According to revPBE, BeGa2Ti3 (P-3m1) (remark: doubtful: it includes the strain energy of another functional's geometry) has a mixing energy relative to BeTi and GaTi in the Pm-3m structure of 11.87 meV per atom.